With r2SCAN+rVV10 with HSE06 band edges, we obtain for trigonal BaMg$_{2}$P$_{2}$(10-11) deposited on rhombohedral Sr$_{3}$P$_{2}$O$_{8}$(01-15) a VBM of BaMg$_{2}$P$_{2}$ relative to Sr$_{3}$P$_{2}$O$_{8}$ of 3.95 eV and a CBM of BaMg$_{2}$P$_{2}$ relative to Sr$_{3}$P$_{2}$O$_{8}$ of -1.83 eV. With r2SCAN+rVV10 with HSE06 band edges, we obtain for γ-AgI(100) deposited on tetragonal HgCdTe$_{2}$(001) [zincblende (100)] (remark: not checked against measurements) a VBM of AgI relative to HgCdTe$_{2}$ of -0.30 eV and a CBM of AgI relative to HgCdTe$_{2}$ of 1.55 eV. With r2SCAN+rVV10 with HSE06 band edges, we obtain for palmierite-type Ba$_{3}$V$_{2}$O$_{8}$(01-15) deposited on defect chalcopyrite ZnAl$_{2}$Se$_{4}$(100) a VBM of Ba$_{3}$V$_{2}$O$_{8}$ relative to ZnAl$_{2}$Se$_{4}$ of -1.11 eV and a CBM of Ba$_{3}$V$_{2}$O$_{8}$ relative to ZnAl$_{2}$Se$_{4}$ of 1.00 eV. With r2SCAN+rVV10 with HSE06 band edges, we obtain for tetragonal SrMoO$_{4}$(001) deposited on cubic LaN(100) a VBM of SrMoO$_{4}$ relative to LaN of -4.27 eV and a CBM of SrMoO$_{4}$ relative to LaN of 0.27 eV.